Calculated properties

## tetragonal InNb2Zr2 (space group #129)
DFT (PBEsol) results
bulk elastic modulus: 125 GPa

## rhombohedral MnSiB2O6 (space group #148)
r2SCAN+U results
bulk elastic modulus: 180 GPa

## trigonal Bi2SnSb2 (space group #164)
r2SCAN meta-GGA results
bulk elastic modulus: 33 GPa

## tetragonal VOF3 (space group #88)
r2SCAN meta-GGA results
bulk elastic modulus: 20 GPa

## trigonal Mn2CoN3 (space group #164)
r2SCAN meta-GGA results
bulk elastic modulus: 251 GPa

## tetragonal Au2Na4O (space group #139)
r2SCAN meta-GGA results
bulk elastic modulus: 50 GPa

## CuS (space group F-43m)
r2SCAN meta-GGA results
bulk elastic modulus: 93 GPa

## Co7Ni8Ga (space group Cmmm)
r2SCAN meta-GGA results
bulk elastic modulus: 213 GPa

## monoclinic In4Hg2P5Se (space group #8)
r2SCAN+rVV10 results
bulk elastic modulus: 64 GPa

## TiCdAl38Sb40 (space group P-4)
r2SCAN+rVV10 results
bulk elastic modulus: 57 GPa

## tetragonal Ni4YLaAs4 (space group #123)
r2SCAN meta-GGA results
bulk elastic modulus: 111 GPa

## rhombohedral MgGe4Te5 (space group #166)
r2SCAN+rVV10 results
bulk elastic modulus: 54 GPa

## monoclinic Sn2Mg2As3P (space group #5)
r2SCAN+rVV10 results
bulk elastic modulus: 57 GPa

## hexagonal NbTi4CN4 (space group #186)
r2SCAN meta-GGA results
bulk elastic modulus: 297 GPa

## orthorhombic Cd2Cs4GeSiTe8 (space group #29)
r2SCAN+rVV10 results
bulk elastic modulus: 18 GPa

## RhPd2Sn4 (space group R-3m)
r2SCAN meta-GGA results
bulk elastic modulus: 110 GPa